DFT results

Q: What does rev-vdW-DF2//r2SCAN+rVV10 give for the removal of one surface atom as H2O(g) on hydroxylated m-HfO$_{2}$($\bar{1}$11) (2.3 nm⁻² terminal OH, 2.3 nm⁻² bridging OH) with 6.1 nm⁻² adsorbed HF (periodic surface cell, 1.31 nm² in area) (remark: not checked against measurements; a rebuilt layer, which a real surface needn't reach; an upper bound)?
A: The ΔE$_{rem}$ (minimum over sites found, any ligands supplied by the surface) is 0.69 eV.

Task: estimate the DD-RSH-CAM result for a Co$_\text{i}$ center in sinoite (disilicon dinitride oxide) (remark: a lower state may be missing; less sure for a partly filled d or f shell; the host's gap may be too wide; this method missed its lab check).
Answer: (+1/+2) CTL above the VBM 3.81 eV, (+1/+2) CTL below the CBM 4.30 eV, (−1/+1) CTL above the VBM 6.07 eV and (−1/+1) CTL below the CBM 2.03 eV

Task: estimate the HSE result for a H$_\text{N}$ center in Al$_{7}$BN$_{8}$ [Cm, No. 8] (ordered alloy, substitution at a 2a site surrounded by 1 boron and 3 aluminum atoms, on average 1.83 Å away) (remark: a charge may not be stable; the carriers may be the host's own).
Answer: lowest thermodynamically stable charge state -2 e

Q: What does HSE06 (partly with r2SCAN force constants) + T-matrix and Boltzmann transport give for a Mg$_\text{Ge}$ center in zinc-blende GeSi [F$\bar{4}$3m, No. 216] (ordered model, q = -2, n$_{def}$ = 1×10²⁰ cm⁻³, without phonon-carrier scattering) (remark: the same calculation in r2SCAN missed its lab check on dopants that give free carriers; the change in the bonds probably reaches beyond the atoms calculated; the real, disordered material conducts heat much less well)?
A: The mean inverse phonon lifetime at 0.5 THz from defect-induced force-constant changes alone is 0.027 ns⁻¹, the mean inverse phonon lifetime at 1 THz from defect-induced force-constant changes alone is 0.46 ns⁻¹, the mean inverse phonon lifetime at 1.5 THz from defect-induced force-constant changes alone is 3.2 ns⁻¹, the mean inverse phonon lifetime at 2 THz from defect-induced force-constant changes alone is 42 ns⁻¹, the mean inverse phonon lifetime at 3 THz from defect-induced force-constant changes alone is 120 ns⁻¹ and the mean inverse phonon lifetime at 4 THz from defect-induced force-constant changes alone is 78 ns⁻¹.

Task: estimate the rev-vdW-DF2 on r2SCAN+rVV10 geometries result for one Ta atom on free-standing monolayer 1H-WSe2 with O in place of one Se of the upper face (remark: not checked against measurements; a trap on the path costs more to leave; from below, a trap on the path costs more to leave; the highest hop lies on one face, not in the crossing; assumes that the spin changes freely).
Answer: ΔE‡ for downward passage through the sheet, relative to the landing site on the upper face 2.49 eV and E$_{b}$(bottom→top) through the sheet, referenced to the landing site 0.04 eV

Q: What does transition-state theory on ωB97M-V//r2SCAN+rVV10 give for the reaction [C2H3O2]* + Hf(NMe2)4 → NMe2* + [C2H3O2]Hf(NMe2)3 (Hf(NMe2)4 = tetrakis(dimethylamido)hafnium) at a full inhibitor layer of acetic acid (bound by AcOH + NH2* → C2H3O2* + NH3; 4.3 per nm²), less one molecule per cell, on amorphous Si$_{3}$N$_{4}$ surface with 4.3 NH$_{2}$ nm⁻² and 4.3 NH nm⁻² (A = 1.16 nm², P = 10 Pa) (remark: not checked against measurements; from a constrained structure, not a true saddle; its edge-sharing tetrahedra may be unusually reactive; one patch of a glass that a learned potential made; the separated products may be too high; the slab has a lower form; with estimated vibrations)?
A: The log10 of the net rate per site in s⁻¹ at 150 °C, for this reaction in the absence of competing ones is -5.5, the log10 of the net rate per site in s⁻¹ at 250 °C, for this reaction in the absence of competing ones is -5.4 and the log10 of the net rate per site in s⁻¹ at 350 °C, for this reaction in the absence of competing ones is -5.3.

Q: What does RPBE on r2SCAN geometries give for the recoil ejection of SiH from the surface of Si(111), with one H on each top Si atom, then modified (added H: 1.7 per nm²) (kick along the outward normal to the group SiH as a whole, which has 3 Si-Si bonds to the surface and whose Si lies 1.50 Å below the highest atom, 1.15 nm² cell at 0 K) (remark: the same calculation in r2SCAN missed its lab check on differences between elements' cohesive energies)?
A: The unrelaxed binding energy of SiH (cost of removal as a neutral unit, all atoms fixed) is 6.40 eV.

Q: What does optB88-vdW//rev-vdW-DF2 give for the elementary step cyclo[C(C(C)(CH$_{3}$))CHCHC(CH)CHCH]* -> cyclo[C(C(C)(CH$_{3}$))CHCHC(C)CHCH]* + H* on the Ru(10$\bar{1}$1) surface (remark: the same calculation in rev-vdW-DF2 missed its lab check)?
A: The activation barrier relative to the adsorbed reactant is 0.70 eV.

Q: What does PBE0-D3(BJ)//ωB97X-D3(BJ) give for the gas-phase ligand exchange ScCp3 + Al(CH3)3 → Sc(CH3)Cp2 + Al(CH3)2Cp (remark: not checked against measurements)?
A: The H(TS) − ΣH(isolated starting reactants) at 298 K for step 1 of 2 on the singlet path is -6.0 kJ/mol.

Task: estimate the HSE06 + transition-state theory with a kT/h prefactor result for the Si dangling bond with one Ge, one O and one Si neighbour near the interface of HfO$_{2}$/SiO$_{2}$ on (001)-oriented Si$_{0.75}$Ge$_{0.25}$ strained to Si (0.6 Å into the Si0.75Ge0.25 from interface 1, the upper (001) face of Si0.75Ge0.25 against SiO2, total charge +1, reaction: Si-H + H in a bond of the channel → bare Si + H2) (remark: one path at one site in one model; this method missed its lab check).
Answer: log10 of the ZPE-corrected forward rate constant in s⁻¹ at 125 °C 3.5, log10 of the ZPE-corrected forward rate constant in s⁻¹ at 400 °C 7.5, log10(k$_{rev}$/s⁻¹) with zero-point energy correction at 125 °C 3.4 and log10(k$_{rev}$/s⁻¹) with zero-point energy correction at 400 °C 7.5

Q: What does ωB97M-V/SMD//B3LYP-D4 give for the third intermediate in the aqueous cleavage of the Si-Cl bond of SiCl3-Cl by water (helped by HF) (3 further explicit waters, etchant at 1 mol/L, associative path; at this point: adduct)?
A: The Wiberg bond index of the Si–Cl bond to the leaving group is 0.64, the intrinsic atomic orbital partial charge on the central silicon atom is 1.30 e, the partial charge on the leaving chlorine from intrinsic atomic orbital analysis is -0.46 e and the Si–O Wiberg index for the newly created bond is 0.70.

Q: What does r2SCAN+rVV10 give for the 6-cation-layer unsupported (001) slab of anatase TiO$_{2}$ (space group I41/amd) (2×2 slab model with a 57 Å² cross section, 1 NH$_{3}$ added to each of its two faces) (remark: not checked against measurements; these methods wrongly put other TiO2 phases below rutile)?
A: The 0 K formation energy E$_{f}$ relative to bulk rutile (P42/mnm) and NH$_{3}$(g) is 300.6 meV per cation and the bulk transformation energy from rutile (P42/mnm) to the polymorph from which the slab was cut is -4.3 meV per cation.

Task: estimate the BEEF-vdW on rescaled rev-vdW-DF2 geometries result for O-substituted Pd(111) (one host atom replaced in the top layer) (oxygen relaxes away from the ideal site) (remark: the same calculation in rev-vdW-DF2 missed its lab check on pure metals; metastable, as the impurity lies lower away from the site).
Answer: substitutional formation energy E$_{f}$ (μ_O from gaseous H$_{2}$O minus H$_{2}$, μ_Pd from bulk solid Pd) 2.22 eV and seg. energy (ref. like site at depth 4.5 Å, negative favors this site) -1.09 eV

Q: What does PBE0-D3(BJ) on r2SCAN+rVV10 geometries give for the reaction Ca-O + H2O → Ca-OH + H-O of one molecule with one Ca-O bond in vitreous CaMgSi$_{2}$O$_{6}$ (2-bond average, typical sites) (remark: barely checked against measurements; a learned potential made the glass; probably about 0.2 eV too low, to judge by coupled cluster on molecules; the search is unsure in glasses with a metal; many such bonds gave no path; the molecule may have easier ways to react; at some sites the attacked bond doesn't fully break)?
A: The E(TS) − E(free molecule) − E(empty glass) is 1.16 eV.

Q: What does HSE06 on r2SCAN+rVV10 geometries give for Bi:Hf$_{0.5}$Zr$_{0.5}$O$_{2}$ in the non-polar Pbcn phase, with Bi on 12.5% of cation sites and compensating V_O on 3.12% of O sites (zero external stress, random alloy modelled by one Hf$_{14}$Zr$_{14}$Bi$_{4}$O$_{62}$ SQS) (remark: not checked against measurements)?
A: The energy relative to the polar o-phase (Pca2_1) is 4.2 meV per formula unit.

Task: estimate the a collision-limit estimate on CCSD(T)//PBE0-D3(BJ) with Lindemann falloff result for the gas-phase reaction Si(CH3)3(OH) → Si(CH2)(CH3)2(OH) + H (remark: not checked against measurements).
Answer: log10 of the upper limit to the rate constant in s⁻¹ at 300 °C in 100 Pa of N$_{2}$ -21.2

Q: What does harmonic transition-state theory on r2SCAN+rVV10//rev-vdW-DF2 give for Al(CH$_{3}$)F(a) → AlF(a) + CH$_{3}$(a) on the molybdenum (110) surface (remark: the same calculation in rev-vdW-DF2 missed its lab check on barriers; no saddle, as the path falls straight to the products)?
A: The log10 of the rate constant of the forward reaction in s⁻¹ at 200 °C is 12.8, the log10 of the rate constant of the forward reaction in s⁻¹ at 300 °C is 12.6, the log10 of the rate constant of the forward reaction in s⁻¹ at 400 °C is 12.4 and the log10(k$_{rev}$/s⁻¹) at 300 °C, per site at unit coverages is 7.4.

Task: estimate the ωB97M-V//ωB97X-D3(BJ) result for the gas-phase dissociation InMe(CF3)⁺ → InMe + CF3⁺ (remark: not checked against measurements).
Answer: energy of dissociation at 0 K 3.39 eV

Q: What does LAK on r2SCAN geometries give for a Zn atom (bonded to 4 O at 1.91 to 2.06 Å) in a-Ga-Zn-O (cation ratio Ga:Zn = 1:1) (quenched structure 2, no defects) (remark: such values missed their lab check; a learned potential made the glass; the sign means little, as η is near 1)?
A: The QCC C_Q for Zn-67 is -21.3 MHz.

Q: What does RPBE-D3//r2SCAN+rVV10 give for ZrCl$_{4}$ on the bare Cu$_{2}$O(111) surface (adsorbed as the whole molecule, 0.81 per square nanometre) (remark: not checked against measurements; partly dissociated, with a bond stretched by over 18%; the gap nearly closes, so it's sensitive to the cell and method; a bond of the surface opens)?
A: The ΔE$_{ads}$ (negative means binding) is -3.55 eV.

Q: What does RPBE give for fcc Ir symmetric tilt Σ5 (310)/[001] GB with Cu solute (Γ = 1/0.94 atoms/nm²) (remark: only its sign in r2SCAN was checked against measurements)?
A: The Rice-Wang ΔW$_{sep}$ per solute, no solute migration to a better surface site after cleavage (< 0 embrittling) is -0.29 eV.

Q: What does PBE0-D3(BJ)//ωB97X-D3(BJ) give for the reactant complex of the gas-phase reaction MoO2Br2 + Si(OCH3)(OSiH3)3 → MoO2(OSi(OSiH3)3)Br + CH3Br (singlet; second reactant: a molecular model of a methoxy group; surface modeled: silica) (remark: not checked against measurements)?
A: The enthalpy change from the free reactants at 298 K is -44.3 kJ/mol.

Task: estimate the HSE result for hydrogen interstitial defect in a-In-Zn-O, In/Zn = 1/3 (remark: a learned potential made the glass; the activation energy is too high, to judge by measurements).
Answer: std. dev. over samples of the long-range hopping barrier from the deepest site, charge +1 0.16 eV

Task: estimate the B2GP-PLYP-D3(BJ)//ωB97X-D3(BJ) result for the gas-phase dissociative ionization e⁻ + AlCl2(dmae) → AlCl2⁺ + dmae + 2 e⁻ (dmae: 2-dimethylaminoethoxo) (remark: not checked against measurements).
Answer: 0 K thermochemical threshold energy 14.08 eV

Q: What does r²SCAN give for a Zn atom (bonded to 4 O; 2.71 Å from the defect) at an O vacancy (charge +2; the missing O was bonded to 1 Ga and 3 Zn; nearest metals Ga at 2.1 Å, Zn at 2.2 Å, Zn at 2.3 Å, Zn at 2.7 Å and Zn at 3.2 Å) in non-crystalline In–Ga–Zn oxide with [In]:[Ga]:[Zn] = 2:1:2 (remark: such values missed their lab check; a learned potential made the glass; includes a lasting rearrangement of the glass)?
A: The QCC C_Q for Zn-67 is -30.5 MHz and the quadrupole asymmetry parameter η is 0.29.

Q: What does r2SCAN + SOC give for Pt$_{7}$Li [Fm$\bar{3}$m, No. 225] (remark: not checked against measurements)?
A: The total Fermi surface area, summed over both spins is 48.6 Å⁻², the average carrier speed at the Fermi level is 4.56 ×10⁵ m/s and the density of states at the Fermi level is 1.12 states/(eV atom).

Task: estimate the r2SCAN+rVV10 result for initially bare MgO(100), after replacing 2.8 O per nm² by 2 Cl each (1.41 nm² cell) (remark: a rebuilt layer, which a real surface needn't reach).
Answer: mean net atomic charge (Bader) before modification, surface Mg that gains 1 added Cl neighbors 1.74 e, avg. Bader partial charge, surface Mg carrying 1 added Cl, after modification 1.74 e, mean Mg–O back-bond length before modification, for back bonds that stay intact, surface Mg bonded to 1 of the added Cl 2.096 Å and avg. Mg-O back bond length, modified surface, intact bonds, surface Mg with 1 added Cl 2.093 Å

Q: What does PBE0-D3(BJ)//ωB97X-D3(BJ) give for the gas-phase ion-pair dissociation e⁻ + SnF$_{4}$ → SnF$_{3}$⁺ + F⁻ + e⁻ (remark: not checked against measurements)?
A: The 0 K thermochemical threshold energy is 11.31 eV.

Q: What does rev-vdW-DF2 give for interstitial B in the subsurface of Ni/Si-terminated NiSi(111) (axes b < a < c, 1.3 B atoms/nm², most stable site up to 2.15 Å deep)?
A: The Δr$_{max}$ (host atoms) is 0.40 Å and the strain energy in the host matrix is 0.64 eV.

Task: estimate the harmonic transition-state theory on r2SCAN+rVV10//rev-vdW-DF2 result for the reaction Ti(NH2)Br2* → Ti(NH2)Br* + Br* on N/Ti-terminated TiN(100) (remark: the same calculation in rev-vdW-DF2 missed its lab check on barriers).
Answer: log10 of the rate constant of the forward reaction in s⁻¹ at 200 °C 6.1, log10 of the rate constant of the forward reaction in s⁻¹ at 300 °C 7.2, log10 of the rate constant of the forward reaction in s⁻¹ at 400 °C 8.0 and log10(k$_{rev}$/s⁻¹) at 300 °C, per site at unit coverages 11.1

Q: What does CCSD(T)//ωB97X-D3(BJ) give for the gas-phase dissociative electron attachment e⁻ + AlMe2(nPr) → AlMe2 + nPr⁻ (remark: not checked against measurements)?
A: The 0 K thermochemical threshold energy is 3.38 eV.

Task: estimate the B2GP-PLYP-D3(BJ)//ωB97X-D3(BJ) result for the gas-phase dissociative electron attachment e⁻ + BEt3 → BEt2⁻ + C2H5 (remark: not checked against measurements).
Answer: 0 K thermochemical threshold energy 3.97 eV